Simulation summary

1. barium copper phosphide (BaCu2P2) in I4/mmm, no. 139: vdW-DF2 near-Fermi-level density of states (DOS, window half-width ≈ 0.2 eV) 0.524 states/eV per atom
2. Ca-Zn-In compound CaZnIn4 in Cmcm, no. 63, (110)-oriented surface, d_slab = 8.6 Å: LDA (remark: doubtful) near-Fermi-level density of states (DOS, window half-width ≈ 0.2 eV) 0.400 states/eV per atom
3. Y3PS2 in P-3m1, no. 164, (11-20)-oriented surface, d_slab = 7.8 Å: BEEF-vdW near-Fermi-level density of states (DOS, window half-width ≈ 0.2 eV) 0.548 states/eV per atom
4. RuRh2Pd in P4/mmm: r²SCAN+SOC near-Fermi-level density of states (DOS, window half-width ≈ 0.2 eV) 1.121 states/eV per atom, average v_F 4.479 10⁵ m/s
5. TaRh2Zn in I4/mmm, (100) surface, 8.1 Å film: BLYP near-Fermi-level density of states (DOS, window half-width ≈ 0.2 eV) 0.794 states/eV per atom
6. Ba-Ir-In compound BaIrIn2 in Cmcm, no. 63, (001)-oriented surface, d_slab = 12.1 Å: HSE03+SOC near-Fermi-level density of states (DOS, window half-width ≈ 0.2 eV) 0.450 states/eV per atom
7. Ti-Co-Al compound TiCoAl4 in Amm2, no. 38, (010)-oriented surface, d_slab = 9.8 Å: LDA near-Fermi-level density of states (DOS, window half-width ≈ 0.2 eV) 0.685 states/eV per atom
8. Ba-Rh-Zn compound BaRh2Zn2 in I4/mmm, no. 139, (100)-oriented surface, d_slab = 9.0 Å: r2SCAN near-Fermi-level density of states (DOS, window half-width ≈ 0.2 eV) 0.579 states/eV per atom
9. Ru-Ir compound RuIr3 in R-3m, no. 166, (11-20)-oriented surface, d_slab = 12.1 Å: r2SCAN near-Fermi-level density of states (DOS, window half-width ≈ 0.2 eV) 1.186 states/eV per atom
10. Lu-Pt-Sn compound LuPtSn in P-62m, no. 189, (10-10)-oriented surface, d_slab = 19.1 Å: HSE06 near-Fermi-level density of states (DOS, window half-width ≈ 0.2 eV) 0.370 states/eV per atom
11. scandium gallium aluminum nitride (Sc4GaAlN2) in P-6m2, no. 187: HISS near-Fermi-level density of states (DOS, window half-width ≈ 0.2 eV) 0.424 states/eV per atom
12. LaAuCuGa2 in P4/nmm, (110) surface, 4.3 Å film: optB88-vdW near-Fermi-level density of states (DOS, window half-width ≈ 0.2 eV) 0.778 states/eV per atom